| crystal | symmetry | method | remark | mixing energy relative to MgY3O and MgIn3O in the Pm-3m structure [meV per atom] |
|---|---|---|---|---|
| Mg2YIn5O2 | I4/mmm | HSE06 | doubtful: the cell and its end members may not have kept one structure | -162.1 |
| MgY2InO | P4/mmm | MACE-MPA-0 (machine-learned potential) | doubtful: the cell and its end members may not have kept one structure | -176.4 |